1. Co2Ni3Cu2 (I4mm), (100) surface, 6.1 Å film: r2SCAN meta-GGA density of states within about 0.2 eV of the Fermi level 0.759 states/eV per atom, spin polarisation near the Fermi level -58.78 %, largest spin moment on one atom 2.115 μB
2. Ag<sub>4</sub>Al(100) slab (I4/m), 9.5 Å film: TASK (remark: doubtful) density of states within about 0.2 eV of the Fermi level 0.288 states/eV per atom
3. FeAlGe (P4/nmm), (001) surface, 10.9 Å film: mTASK density of states within about 0.2 eV of the Fermi level 0.517 states/eV per atom
4. AgBiW<sub>2</sub>O<sub>8</sub> (C2/m), neutral vacancy on the W sublattice (V<sub>W</sub>) (4-fold site), 24-atom cell: GGA-PBEsol largest shift of a host atom 1.094 Å
5. WMoIr3Co3 (P-6m2): HISS density of states within about 0.4 eV of the Fermi level 0.262 states/eV per atom, spin polarisation near the Fermi level 26.34 %, largest spin moment on one atom 2.032 μB
6. V<sub>6</sub>WO<sub>12</sub> (R-3), neutral W on the vanadium site (W<sub>V</sub>), 38-atom cell: r2SCAN+D3(BJ)-ATM (remark: doubtful: the average over energy may be far from the value at the Fermi level itself, and can even change the other way) density of states within about 0.4 eV of the Fermi level 0.220 states/eV per atom, spin polarisation near the Fermi level 69.97 %
7. chalcopyrite ZnSnP2 (I-42d), Ti substituting for Zn, 1 in 8: PBEsol+SOC net spin moment of the cell 1.956 μB, largest spin moment on one atom 1.095 μB, largest orbital moment on one atom, in size 0.027 μB
8. Ta<sub>2</sub>Co<sub>3</sub>Si (P6<sub>3</sub>/mmc): GGA-PBEsol density of states within about 0.4 eV of the Fermi level 1.002 states/eV per atom
9. La2SnO (P4/nmm), (100) surface, 9.4 Å film: SOGGA calculated band gap 0.00 eV
10. BaGeP2 (I-42d), neutral Ge vacancy, 32-atom cell, from the pure elements: SevenNet-0 (machine-learned potential) defect formation energy 1.00 eV
11. TiMo<sub>8</sub>(010) slab (C2/m), 4.4 Å film: HSE06 hybrid DFT work function 4.53 eV
12. Sc<sub>2</sub>Se<sub>3</sub>(010) slab (P2<sub>1</sub>/m), 13.3 Å film: r2SCAN meta-GGA electron affinity 4.41 eV